First-principles data

compound	space group	method	crystallographic density Dx [g/cm3]	energy relative to the most stable decomposition products [meV/atom]	cohesive energy (E_coh) [eV atom⁻¹]	electronic density of states at the Fermi level N(EF) [per eV per atom]
tetragonal Sn7Be16RhGe8As32	P-4, tetragonal	r²SCAN	5.06	44	3.53	0.09